the first intermediate in the aqueous cleavage of the Ga-O bond of Ga(OH)F(H2O)-OGa(OH)2(H2O) (a cluster model of Ga2O3) by H2O2 (keeping its O-O bond), 3 further explicit waters, etchant at 1 mol/L, a path on which the metal first binds the new group; at this point: with the bond whole and a new group other than water on the metal; B3LYP-D4/C-PCM; d(Ga–O) for the bond to the leaving group: 1.978 angstrom